DFT results

Q: What does r2SCAN give for a (10-11)-oriented surface of MgZnSnF6 (magnesium zinc tin fluoride) (P312) (terminated by F over F and Mg, from the bulk band edges)?
A: The ionization potential is 6.91 eV.

Task: estimate the HSE06 result for a (010)-oriented surface of VO2 (vanadium oxide) (Pca21) (terminated by O over V, O and O, from the bulk band edges).
Answer: ionization potential 7.97 eV

Task: estimate the r2SCAN result for the matlockite-type BaClF(101) surface (terminated by Cl over F, from the bulk band edges).
Answer: ionization potential 7.55 eV

Q: What does HSE06 give for the wolframite-type TaGaO4(011) surface (terminated by O over Ga, from the bulk band edges)?
A: The ionization potential is 8.03 eV.

Q: What does HSE06 give for the (001) surface of BaAu2Se2 (I41/amd) (ending in half a plane of Au over Se, from the bulk band edges)?
A: The ionization potential is 5.03 eV.

Q: What does r2SCAN+rVV10 give for the (001) surface of AgMg2InSe4 (I-42m) (ending in half a plane of Mg over 2 Se, from the bulk band edges)?
A: The ionization potential is 6.96 eV.

Q: What does HSE06 give for the (110) surface of AgScSnS4 (Imma) (ending in half a plane of Ag over 2 S, from the bulk band edges)?
A: The ionization potential is 6.23 eV.

Q: What does r2SCAN+rVV10 give for the SnN2Se2(001) surface (C2/m) (terminated by N over N, from the bulk band edges)?
A: The ionization potential is 6.30 eV.